Computed values

1T-tin(IV) sulfide, (0001)-oriented surface, outermost layer S, subsurface Sn | r²SCAN+rVV10 | cleavage energy 17.0 meV Å⁻² | isotropic surface stress f (tensile positive) 0.1 N/m
wolframite-type ScTaO4 [P2/c], F on O's site, site 4g at 0.24 0.12 0.59 | HSE06 hybrid DFT | emission bandwidth at room temperature for hole capture by a center of charge 0 0.73 eV